Simulation summary

- monoclinic Bi(HSeO$_3$)(SeO$_3$) (Cc): r2SCAN+rVV10 average frequency weighted by the Bi partial VDOS 96 cm^-1, average frequency weighted by the H partial VDOS 1640 cm^-1, average frequency weighted by the Se partial VDOS 249 cm^-1, average frequency weighted by the O partial VDOS 416 cm^-1
- trigonal Cr$_2$Se$_3$ (P$\bar{3}$1c): r2SCAN meta-GGA average frequency weighted by the Cr partial VDOS 212 cm^-1, average frequency weighted by the Se partial VDOS 153 cm^-1